[transition-state theory on HSE06-D3(BJ)//r2SCAN+rVV10] OH-terminated amorphous SiO2 (4.1 OH nm⁻²), reaction OH* + benzotriazole → C6H4N3* + H2O, 1.45 nm² slab cell, gas phase at 10 Pa (remark: r2SCAN+rVV10 missed its lab check on sticking probabilities; one patch of a glass that a learned potential made; the slab has a lower form): log10(net TOF / s⁻¹) at 150 °C, without competing reactions = -3.7, log10(net TOF / s⁻¹) at 250 °C, without competing reactions = -1.1, log10(net TOF / s⁻¹) at 350 °C, without competing reactions = -1.1, log10(net TOF / s⁻¹) at 450 °C, without competing reactions = -1.2